Calculated properties

Ba₂ReH₇ [Cm, monoclinic] by r2SCAN meta-GGA => minimum optical phonon frequency ω_min at the Γ point (imaginary modes negative) 33.69 1/cm